Q: What does harmonic transition-state theory on rev-vdW-DF2 give for the reaction Al(Me-amd)I* → Al(Me-amd)* + I* on Al-terminated Ni2Al3(10-11) (Me-amd: N,N'-dimethylacetamidinate) (remark: this method missed its lab check on barriers)?
A: The log10(k_f/s⁻¹) at 200 °C is 8.2, the log10(k_f/s⁻¹) at 300 °C is 9.0, the log10(k_f/s⁻¹) at 400 °C is 9.5 and the lg(k_rev/s⁻¹) at 300 °C, site-normalised, unit coverages is 8.8.

Q: What does DD-PBE0 give for H at an interstitial site in low-density amorphous InGaZnO4, ρ = 5.53 g cm⁻³ (realization no. 6 of the 168-atom cell, electron chemical potential at the CBM, atomic reference ½H2) (remark: a learned potential made the glass; not checked against measurements)?
A: The E_f at the most stable site (q = +1) is -0.42 eV.

Task: estimate the r²SCAN molecular dynamics result for one impact of a neutral 25 eV Ar atom on uncovered Cu(100) substrate (incident perpendicular to a 0 K slab, targeted 0.1 Å from the uppermost Cu atom, undeflected path passing 0.10 Å from a top Cu atom and 1.69 Å from one 1.8 Å below the top) (remark: one trajectory, not a mean).
Answer: kinetic energy of the retained atoms at the end of the 537 fs run 3.28 eV, ΔPE at the last time step (537 fs) 5.31 eV and energy dissipated by the damping representing the surrounding solid by the end of the 537 fs run 13.64 eV

Q: What does r2SCAN meta-GGA give for Sc-substituted wurtzite Zn0.67Mg0.33O (cation-site fraction 8.33%) with compensating cation vacancies (cation-site fraction 4.17%) (zero stress, one Zn26Mg16Sc4O48 SQS supercell, coherent switching path through the planar layered-hexagonal structure) (remark: the same calculation in r2SCAN+rVV10 missed its lab check; real films switch at far lower fields)?
A: The intrinsic switching field from the maximum slope of the energy path, forward is 3.1 MV/cm and the theoretical intrinsic coercivity from the steepest slope of the polarization-reversal path, backward is 2.2 MV/cm.

Q: What does r²SCAN on r²SCAN+rVV10 geometries give for an F atom (bonded to Mo; one of 6 alike) of intact adsorbed MoF6 on clean GaAs(110) (coverage 0.74 × 10¹⁴ cm⁻²)?
A: The Bader atomic charge q(F) in the electronic ground state is -0.70 e and the spread of initial-state F 1s binding-energy shifts over like sites (maximum minus minimum) is 0.46 eV.

Task: estimate the r2SCAN meta-GGA result for a-Ga2O3 with interstitial O (site whose q = 0 relaxed structure is a peroxide, Ga–O distances 1.97 and 1.98 Å to one O and 1.94 and 1.95 Å to its partner, n-type limit with E_F at the CBM, ½O2 reservoir) (remark: a learned potential made the glass; not checked against measurements, and a related check on crystals missed; one site in one model; includes a lasting rearrangement of the glass).
Answer: E_f (q = -2) -2.12 eV

Task: estimate the HSE06 hybrid DFT result for an Au_Ga center in cubic Al3 Ga1 P4 in P-43m (alloy with ordered site occupancies).
Answer: d_min(Au–P), q = 0 2.40 Å and magnitude of the Au displacement from its lattice site for defect charge 0 0.14 Å

Q: What does harmonic transition-state theory on RPBE//rev-vdW-DF2 give for O loss from adsorbed HCOOH to give CHOH* and O* on Rh(111) after preadsorption of 1.9 C5H5 per nm² (supercell area of 1.57 nm²) (remark: any barrier to entering the layer is left out)?
A: The log10 of the probability of reaction per impinging gas molecule at 300 °C, provided the layer does not block it is -15.5.

Task: estimate the HSE06 hybrid DFT result for Hg on Sn's site in rutile SnO2 in P42/mnm (charge -1, spin 1/2, about C2h symmetry, nucleus: O with 2 Sn at 2.03 Å and 1 Hg at 2.18 Å, 2.18 Å from the atom with the most spin, mean of 2 alike).
Answer: PAW-sphere p spin population of the atom 0.151 electrons

Q: What does HSE06 ΔSCF on r²SCAN geometries give for As_Te–V_Te in Cd1 Te1 (charge +1, atom: Te with 4 Cd at 2.76 to 2.88 Å, 4.7 Å from the defect) (remark: such values missed their lab check, which had only other elements)?
A: The Te 3d core-level binding energy shift from the defect-free crystal is 0.43 eV.

Q: What does HSE06 hybrid DFT give for a Ru_Al center in cubic Al1 As8 Ga7 in F-43m (alloy with ordered site occupancies) (remark: spin-orbit coupling matters here, and is left out; less sure for a partly filled d or f shell)?
A: The transition level ε(1+/0) measured from the VBM is 0.67 eV, the transition level ε(1+/0) measured down from the CBM is 0.81 eV, the transition level ε(0/1-) measured from the VBM is 1.32 eV and the transition level ε(0/1-) measured down from the CBM is 0.16 eV.

Task: estimate the ωB97X-D3(BJ) result for the gas-phase reaction Ru(cyclo[CHCHCHCHN])(EtCp) + SiF(OSiH3)3 → Ru(cyclo[CHCHCHCHN])F + Si(OSiH3)3(cyclo[C(CH2CH3)CHCHCHCH]) (second reactant: a molecular model of a fluoride; surface modeled: silica).
Answer: activation entropy at 298 K and 1 bar relative to the separated reactants on the singlet surface -235.0 J/(mol K) and zero-point energy correction to the activation enthalpy from separated reactants (singlet pathway) 2.1 kJ mol⁻¹

Task: estimate the HSE06 on r²SCAN geometries result for ZnTe:Br (F-43m, [Br] = 1.1×10²¹ cm⁻³, 6.25% of the Te sublattice) (neutral dopants in a periodic supercell, lattice constants fixed at the undoped r2SCAN+rVV10 values, without SOC) (remark: this method missed its lab check; the band is ill-defined at some k-points; the Fermi level is uncertain; the sampled k-points may miss some valleys).
Answer: height of the Fermi level above the valence band top 2.847 eV and shift of the absorption edge to higher energy 0.648 eV

Task: estimate the HISS result for a near-interface Ga vacancy, SiO2 on the polar faces of Al0.25Ga0.75N (3.9 Å into the Al0.25Ga0.75N from interface 2, the N face, (000-1), of Al0.25Ga0.75N against SiO2, at a site bonded to 4 N, Fermi level at the VBM of Al0.25Ga0.75N, against α-Ga) (remark: one site in one model; not converged with the cell's size; an unsure charge correction; a hybrid's energy for a metal is a doubtful reference; not checked against measurements).
Answer: E_f (q = -2) 11.79 eV and E_f (q = -3) 14.47 eV

Task: estimate the HSE06 hybrid DFT result for N on O's site near the interface of SiO2 on Si(001) (1.3 Å into the amorphous SiO2 from interface 2, at a site bonded to 2 Si) (remark: one site in one model; this method missed its lab check).
Answer: Fermi-contact term A_iso for N-14, atom of highest spin density, q = 0 21.3 MHz

Task: estimate the HSE06 hybrid DFT result for N_O–Na_Zn in O1 Zn1 (charge +2, spin 1, about C1 symmetry, nucleus: Zn with 3 O at 1.92 to 1.94 Å and 1 N at 2.10 Å, 2.1 Å from the atom with the most spin) (remark: the isotropic part lacks core polarization).
Answer: ⁶⁷Zn A-tensor principal value closest to zero 0.99 MHz, intermediate-magnitude principal value of the ⁶⁷Zn hyperfine tensor 1.18 MHz and ⁶⁷Zn HFC tensor eigenvalue of greatest magnitude 11.7 MHz

Task: estimate the r²SCAN molecular dynamics result for a knocked-on gallium atom in As2 Ga1 In1 (CuAu-type ordered zincblende, As_4 first-neighbour shell, 144 atoms, T = 0 K, direction [-0.61 -1 0.69] at 12° to the closest bond, passing 0.5 Å from the As atom 2.4 Å ahead, one MD run with a 15.7 eV recoil).
Answer: distance of the primary knock-on atom (PKA) from its initial position at 650.39 fs 1.05 Å and distance of the primary knock-on atom (PKA) from its initial position at 980.39 fs 0.57 Å

Task: estimate the rev-vdW-DF2 result for the reaction Hf(N(CH3)2)3(NH2)(Cp)* → Hf(N(CH3)2)3(Cp)* + NH2* on Hf/N-terminated HfN(100) (remark: this method missed its lab check; only an estimate, as no saddle converged).
Answer: activation energy from the adsorbed reactant 0.90 eV

Q: What does HSE06 hybrid DFT give for Al_Y–Si_Y in bixbyite Y2O3 (charge 0, spin 1/2, on the Y site with 6 O at a mean 2.28 Å and the Y site with 6 O at a mean 2.28 Å, about C1 symmetry, nucleus: O with 4 Y at 2.22 to 2.30 Å, 4.18 Å from the atom with the most spin) (remark: this charge is never the stable one)?
A: The a_iso(¹⁷O) is -14.5 MHz, the ¹⁷O anisotropic hfi parameter (A∥ − a)/2 is -2.63 MHz, the N↑ − N↓ in the atom's Voronoi cell is 0.060 electrons, the N_s↑ − N_s↓ in the atom's PAW sphere is 0.002 electrons and the PAW-sphere p spin population of the atom is 0.010 electrons.

Task: estimate the HSE06 on r²SCAN geometries result for an O atom (bonded to 2 Ga and 1 Zn; 3.80 Å from the defect) at interstitial H (charge +1; as a hydroxyl; nearest metals Ga at 2.4 Å, Zn at 2.5 Å, Ga at 3.0 Å, Ga at 3.1 Å and Ga at 3.2 Å) in amorphous ternary oxide containing gallium and zinc in a mole ratio of 5 to 1 (remark: such values missed their lab check; a learned potential made the glass).
Answer: oxygen-17 quadrupolar coupling C_Q 5.56 MHz

Task: estimate the HSE06 on r²SCAN+rVV10 geometries result for an AbbA BccB-stacked parallel GaSe bilayer (strain: -2% biaxial, stacking order: bottom → top, anions: uppercase) (remark: not checked against measurements).
Answer: calculated bandgap 2.73 eV

Task: estimate the r²SCAN+rVV10 result for the band of the Si-O stretch of O bonded to Hf and Si (mixed with the Hf-O stretch of O bonded to Hf and Si; motion of the slab's own bonds; one mode per cell) at the reacting site before the step O-H* + O-HfBr3* → (O)2HfBr2* + HBr (earlier: HfBr4 binds at O-H and loses Br as HBr) on amorphous SiO2 with 4.1 OH/nm² (1.5 nm² surface cell) (remark: such values missed their lab check in r2SCAN+rVV10; one small patch, and a learned potential made the glass).
Answer: harmonic vibrational frequency 1076 1/cm and harmonic frequency with H replaced by D 1077 1/cm

Q: What does r2SCAN meta-GGA give for a Zn atom (bonded to 4 O; 3.85 Å from the defect) at an O vacancy holding one H (charge +1; as H on metal; the missing O was bonded to 3 Ga; nearest metals Ga at 1.8 Å, Ga at 1.9 Å, Ga at 2.8 Å, Ga at 3.5 Å and Ga at 3.7 Å) in amorphous ternary oxide containing gallium and zinc in a mole ratio of 2 to 1 (remark: such values missed their lab check; a learned potential made the glass; includes a lasting rearrangement of the glass)?
A: The ⁶⁷Zn quadrupolar coupling constant C_Q is 12.4 MHz and the asymmetry η_Q of the quadrupole coupling tensor is 0.48.

Q: What does binary-encounter-Bethe (BEB) theory on G0W0 levels//ωB97X-D3(BJ) give for gaseous SnHCl2 (name: dichlorohydridotin) (remark: this method missed its lab check)?
A: The maximum total electron-impact ionization cross section is 11.5 Å².